Task: estimate the HSE06 result for a Mg$_{C}$-H$_{i}$ pair in carbon (#227) (charge 0, spin 1/2, about Cs symmetry, nucleus: C with 3 C at 1.46 to 1.53 Å and 1 Mg at 1.80 Å, with the most spin, mean of 2 alike).
Answer: ¹³C isotropic hyperfine parameter a$_{iso}$ 46.6 MHz, axial component b of the carbon-13 hyperfine tensor (A∥ = a + 2b) 39.2 MHz, spin density integrated over the atom's Voronoi cell 0.314 electrons, integrated s spin density inside the atomic PAW sphere 0.013 electrons and p-orbital spin population in the atom's PAW sphere 0.210 electrons

Task: estimate the DD-PBE0 on HSE06 geometries result for a Sc$_{Si}$-F$_{i}$ pair in 4H-carborundum (4H polytype, charge -1, spin 1/2, on the quasi-cubic site of Si, about C1 symmetry, nucleus: C with 4 Si at 1.87 to 1.90 Å, 2.69 Å from the atom with the most spin) (remark: this charge is never the stable one).
Answer: ¹³C isotropic hyperfine parameter a$_{iso}$ 29.8 MHz, axial component b of the carbon-13 hyperfine tensor (A∥ = a + 2b) 9.26 MHz and spin density integrated over the atom's Voronoi cell 0.086 electrons